{"formula": "Cu2AlO4", "sg": "P2/m", "xc": "r2SCAN+U", "shear modulus G [GPa]": 49, "Young's modulus of elasticity [GPa]": 118}
{"formula": "Mg2PbAs2", "sg": "P-3m1", "xc": "a fit to the RPA's screening (on r2SCAN's bands)", "screening parameter [Å⁻¹]": 1.14}
{"formula": "orthorhombic Fe4Co2TeSe5", "sg": "Pmm2, No. 25", "xc": "r2SCAN with the gap of HSE06, with independent particles", "extinction coefficient κ of the film at a wavelength of 193 nm": 1.12, "193 nm refractive index (RI) of the film": 2.16}
{"formula": "monoclinic BiLiCs2O3(20-1) slab", "sg": "P21/m, No. 11", "xc": "r2SCAN meta-GGA", "E_surf [J m⁻²]": 0.14}
{"formula": "rhombohedral CrCu3S3", "sg": "R-3, No. 148", "xc": "HSE06 hybrid DFT", "calculated electronic band gap [eV]": 1.12}
{"formula": "orthorhombic AuTlS", "sg": "Pmma, No. 51", "xc": "G0W0 with spin-orbit coupling", "calculated electronic band gap [eV]": 0.64}
{"formula": "LiMoO2", "sg": "P-1", "xc": "HSE06 hybrid DFT", "formation energy per atom [eV atom⁻¹]": -1.96}
{"formula": "hexagonal AlBeY", "sg": "P-6m2, No. 187", "xc": "DFT (PBEsol)", "average volume per atom [Å3/atom]": 18.5}